DFT results

Within r²SCAN, FeNi2Cu (space group P4/mmm) is found to have a G of 80 GPa and a modulus of elasticity in tension of 210 GPa. beta-lead(II) oxide (space group Pbcm) was studied in r²SCAN, where its G equals 11 GPa and its modulus of elasticity in tension equals 28 GPa. Within r²SCAN+rVV10, CaPb<sub>4</sub>Te<sub>5</sub> (space group I4/mmm) is found to have a G of 27 GPa and a modulus of elasticity in tension of 67 GPa. HfMoTc<sub>2</sub> (space group Fm-3m) was studied in r²SCAN, where its G equals 116 GPa and its modulus of elasticity in tension equals 300 GPa. Within r²SCAN+rVV10, Hf(CN<sub>2</sub>)<sub>2</sub> (hafnium carbodiimide) (space group P2<sub>1</sub>/c) is found to have a G of 48 GPa and a modulus of elasticity in tension of 127 GPa. Within r²SCAN, Fe2SiS4 (space group P-42m) is found to have a G of 29 GPa and a modulus of elasticity in tension of 73 GPa. melilite-type Y<sub>2</sub>Be<sub>2</sub>SiO<sub>7</sub> was studied in r²SCAN, where its G equals 97 GPa and its modulus of elasticity in tension equals 245 GPa. ScTiTaMoC<sub>4</sub> (space group P6<sub>3</sub>mc) was studied in r²SCAN, where its G equals 191 GPa and its modulus of elasticity in tension equals 465 GPa.